Crystal	Space group	Case	Functional	Result
TiW₃	#225	Nᵢ	DFT (r2SCAN)	binding energy (BE) of one additional N atom 1.32 eV; relaxation volume of one N interstitial 6.6 Å^3; change in the cell's net magnetic moment due to a single nitrogen interstitial 0.00 μB
Ti₂CuSi₂	#12	-	DFT (r2SCAN)	magnetic moment per atom 0.00 μB per atom